First-principles data

When YZrRhIr in P4mm is calculated with r²SCAN, the small-sphere absorption in water over the 400–700 nm range is 17 μm²/μm³ and the small-sphere absorption in water over the 700–1350 nm range is 6.9 μm²/μm³.
We ran r²SCAN+rVV10 on monoclinic VS$_4$Br in C2/c, no. 15 and found that its mean atomic volume is 22 A^3/atom.
When monoclinic Mo$_2$Nb$_4$Ti$_3$ in C2/m, no. 12 is calculated with r²SCAN, the ε$_2$^inter(0.5 eV) is 158, the ε$_2$^inter(0.75 eV) is 89, the ε$_2$^inter(1 eV) is 51, the ε$_2$^inter(1.25 eV) is 37, the ε$_2$^inter(1.5 eV) is 31 and the ε$_2$^inter(2 eV) is 26.
We ran r²SCAN on tetragonal MgCaS$_2$ in P4/mmm, no. 123 and found that its pressure coefficient of the band gap dE_g/dP is 26.5 meV/GPa, its theoretical ∂E$_g$/∂(ln V) is -1.81 eV, its theoretical change in the smallest direct energy gap per unit volumetric strain is -4.39 eV and its bulk modulus is 68.3 GPa.
We ran r²SCAN on ScCrRh2 in P4/mmm and found that its number of 3d electrons per scandium atom in filled states is 1.8, its barycentre of the filled part of the Sc 3d band referenced to the Fermi energy is -2.77 eV, its number of 3d electrons per chromium atom in filled states is 4.8, its barycentre of the filled part of the Cr 3d band referenced to the Fermi energy is -1.88 eV, its number of 4d electrons per rhodium atom in filled states is 8.4 and its barycentre of the filled part of the Rh 4d band referenced to the Fermi energy is -2.71 eV.
When tetragonal SnHfRu$_2$ in P4/mmm, no. 123 is calculated with r²SCAN, the optical dielectric constant (real part, 633 nm) is 14 and the optical dielectric constant (imaginary part, 633 nm) is 15.
We ran r²SCAN+SOC on monoclinic C$_{12}$H$_{12}$N$_2$O$_2$ in C2/c, no. 15 and found that its spin splitting of the valence band is 0.00 meV, its k-linear spin-splitting coefficient of the valence band is 0.00 eV Å, its energy separation of the spin-split conduction bands is 0.00 meV and its coefficient α of the linear-in-k spin splitting in the conduction band is 0.00 eV Å.
We ran r²SCAN+rVV10 on V3InSb5 in P6/mmm and found that its ε$_2$^inter(3 eV) is 18 and its ε$_2$^inter(5 eV) is 8.6.